{"compound": "InGaZnO4 quenched into the amorphous state at 3 K ps⁻¹", "system": "O atom (bonded to 1 In and 3 Ga at 1.85 to 2.49 Å), sample 4, generated by quenching, no defect introduced", "method": "HSE06 on r2SCAN geometries", "remark": "such values missed their lab check; a learned potential made the glass", "¹⁷O quadrupolar coupling constant C_Q [MHz]": 3.63}